| Formula | Method | Remark | Result |
|---|---|---|---|
| the reaction NH2N* → NHN* + H* on Ru(10-11) | harmonic transition-state theory on RPBE//rev-vdW-DF2 | - | log10 of the forward rate constant in s⁻¹ (200 °C) 3.9; log10 of the forward rate constant in s⁻¹ (300 °C) 5.3; log10 of the forward rate constant in s⁻¹ (400 °C) 6.3; log10 of the backward rate constant in s⁻¹ (300 °C, per site at unit coverages) 0.7 |
| the reaction cyclo[C(CH2CH3)CH2CH2CH2CH]* → cyclo[C(CH2CH3)CH2CH2CHCH]* + H* on Rh(111) | harmonic transition-state theory on rev-vdW-DF2 | this method missed its lab check on barriers | log10 of the forward rate constant in s⁻¹ (200 °C) 10.9; log10 of the forward rate constant in s⁻¹ (300 °C) 11.3; log10 of the forward rate constant in s⁻¹ (400 °C) 11.6; log10 of the backward rate constant in s⁻¹ (300 °C, per site at unit coverages) 6.6; log10 of the reaction probability per collision from the gas (300 °C) 0.0 |
| the reaction Mo(CO)(NO)* → Mo(NO)* + CO* on Mo(110) | harmonic transition-state theory on r2SCAN+rVV10//rev-vdW-DF2 | the same calculation in rev-vdW-DF2 missed its lab check on barriers | log10 of the forward rate constant in s⁻¹ (200 °C) -1.5; log10 of the forward rate constant in s⁻¹ (300 °C) 1.0; log10 of the forward rate constant in s⁻¹ (400 °C) 2.7 |
| the reaction CH2C* → CH2* + C* on Ir(211) | harmonic transition-state theory on optB88-vdW//rev-vdW-DF2 | the same calculation in rev-vdW-DF2 missed its lab check on barriers | log10 of the forward rate constant in s⁻¹ (200 °C) -3.2; log10 of the forward rate constant in s⁻¹ (300 °C) -0.3; log10 of the forward rate constant in s⁻¹ (400 °C) 1.8; log10 of the backward rate constant in s⁻¹ (300 °C, per site at unit coverages) -1.0 |